1. CuCdAlS3 (C2221, no. 20), carriers: electrons: a model fitted to full electron-phonon transport (PBEsol, on bands fitted to HSE06's) peak power factor with electrons 5.2 μW/(cm K²)
2. MgZnS2 (P-4m2): a model fitted to full electron-phonon transport (PBEsol, on bands fitted to HSE06's) peak power factor with electrons 3.7 μW/(cm K²)
3. HgCd3S4 (P-43m, no. 215): a model fitted to full electron-phonon transport (PBEsol, on bands fitted to HSE06's) peak power factor with electrons 4.3 μW/(cm K²)
4. stannite CuZn2InS4: a model fitted to full electron-phonon transport (PBEsol, on bands fitted to HSE06's) peak power factor with electrons 6.3 μW/(cm K²)